{"formula": "tetragonal RhPdBi4", "sg": "P4/mmm, No. 123", "xc": "HSE12s", "density of states N(E) averaged over approximately EF ± 0.2 eV [states/eV per atom]": 0.380}
{"formula": "hexagonal TiPtGa", "sg": "P63/mmc, No. 194", "case": "(11-20)-oriented surface, thickness t = 6.5 Å", "xc": "PET-MAD-S 1.6 (machine-learned potential)", "surface energy σ [J m⁻²]": 2.04}
{"formula": "Sc2Mn3Ge", "sg": "P63/mmc", "case": "(10-10) surface, 12.7 Å film", "xc": "DFT-PBEsol", "work function φ [eV]": 3.70}
{"formula": "orthorhombic HfAu5", "sg": "Cmmm, No. 65", "xc": "PET-OMat-S (machine-learned potential)", "formation energy from the elements [eV/atom]": -0.29}
{"formula": "tetragonal VOF", "sg": "P41212, No. 92", "case": "neutral Li interstitial, 24-site supercell, all Δμ = 0 relative to the elemental phases", "xc": "r²SCAN+rVV10", "remark": "doubtful: it includes the strain energy of another functional's geometry", "defect formation energy [eV]": -0.90}
{"formula": "tetragonal TlInF3", "sg": "I4/mmm, No. 139", "case": "(101)-oriented surface, thickness t = 12.7 Å", "xc": "DFT-PBEsol", "surface energy σ [J m⁻²]": 0.53}
{"formula": "orthorhombic LaCo2AsN", "sg": "Cmcm, No. 63", "case": "(100)-oriented surface, thickness t = 5.6 Å", "xc": "r²SCAN+rVV10", "work function φ [eV]": 3.81}
{"formula": "monoclinic ordered TiTa0.75Nb0.25C2", "sg": "C2/m, No. 12", "case": "P-for-C substitution (site 2 of 4), 6.25% P-doped", "xc": "r²SCAN+SOC", "density of states N(E) averaged over approximately EF ± 0.4 eV [states/eV per atom]": 0.311}
{"formula": "Sr3BSbO3", "sg": "P63/mmc", "case": "Ge substituting for Sb, 1 in 6", "xc": "r²SCAN+rVV10", "net μ_spin per cell [Bohr magnetons]": 1, "largest single-site spin moment (m_max) [Bohr magnetons]": 0.514}
{"formula": "orthorhombic Pd5Sn", "sg": "Cmme, No. 67", "xc": "DFT-r2SCAN", "density of states N(E) averaged over approximately EF ± 0.4 eV [states/eV per atom]": 0.737}
{"formula": "Y2ZnIn", "sg": "P4/mmm", "case": "(110) surface, 12.7 Å film", "xc": "DFT-PBEsol", "surface energy σ [J m⁻²]": 1.16}
{"formula": "hexagonal Ca2NI", "sg": "P63/mmc, No. 194", "case": "neutral vacancy on the Ca sublattice, 32-site supercell, all Δμ = 0 relative to the elemental phases", "xc": "DFT-r2SCAN", "defect formation energy [eV]": 5.09}
{"formula": "Pd5Ni7", "case": "(100)-oriented slab, ~12 Å slab cut parallel to {10-12} of the hexagonal parent structure, with Pt occupying the outermost Pd sites", "xc": "DFT-HSE06", "remark": "doubtful", "work function φ [eV]": 4.53}
{"formula": "orthorhombic Cd2HgTe3", "sg": "Pmn21, No. 31", "case": "(100)-oriented surface, thickness t = 6.9 Å", "xc": "DFT-HSE06", "theoretical smallest direct gap [eV]": 1.917}
{"formula": "CaAuZn3", "sg": "Cmcm", "case": "(110) surface, 20.5 Å film", "xc": "r²SCAN+D3(BJ)-ATM+SOC", "remark": "doubtful: it includes the strain energy of another functional's geometry", "surface energy σ [J m⁻²]": 0.99}
{"formula": "Rb2PdSSe", "sg": "Cmc21", "case": "(100) surface, 7.4 Å film", "xc": "MS-PBEl", "valence band maximum below the vacuum level [eV]": 2.63}
{"formula": "Cd3Zn2S2Te3", "sg": "Cm", "case": "neutral H interstitial, 30-atom cell", "xc": "DFT-PBEsol", "remark": "doubtful: the moment doesn't fit the electron count, so bands are partly filled on this k-mesh", "net μ_spin per cell [Bohr magnetons]": 0.556, "largest single-site spin moment (m_max) [Bohr magnetons]": 0.043}
{"formula": "cubic Ti6PdBi", "sg": "Pm-3, No. 200", "case": "neutral vacancy on the Bi sublattice, 32 atoms per supercell", "xc": "DFT-r2SCAN", "density of states N(E) averaged over approximately EF ± 0.4 eV [states/eV per atom]": 1.151}
{"formula": "hexagonal SmPdP", "sg": "P63/mmc, No. 194", "case": "(11-20)-oriented surface, thickness t = 6.2 Å", "xc": "DFT-PBEsol", "density of states N(E) averaged over approximately EF ± 0.2 eV [states/eV per atom]": 3.082, "spin polarization near the Fermi level [%]": 79.10, "largest single-site spin moment (m_max) [Bohr magnetons]": 5.518}
{"formula": "RbAgS3", "case": "(001)-oriented slab, ≈10-Å-thick layer with the outermost S substituted by Te, indices in the ordered crystal's lattice basis", "xc": "sX-LDA", "electron affinity (EA) [eV]": 3.44}
{"formula": "CoPt", "sg": "I41/amd", "case": "(110) surface, 9.2 Å film", "xc": "DFT-HSE06", "work function φ [eV]": 4.63}
{"formula": "WO2F2", "case": "two-dimensional (2D) nanosheet", "xc": "DFT-r2SCAN", "work function φ [eV]": 9.39}
{"formula": "tetragonal Cu2ZnSnS4", "sg": "I-42m, No. 121", "case": "Cd-for-Zn substitution, 1 of 4 replaced", "xc": "BEEF-vdW", "remark": "doubtful: it includes the strain energy of another functional's geometry", "substitutional energy [eV]": 0.44}
{"formula": "Ca2AgBiSe4", "sg": "P2/m", "xc": "DFT-HSE06", "theoretical maximum bandgap in the neighbourhood of the Fermi energy [eV]": 1.635, "theoretical HOMO-LUMO gap [eV]": 1.635}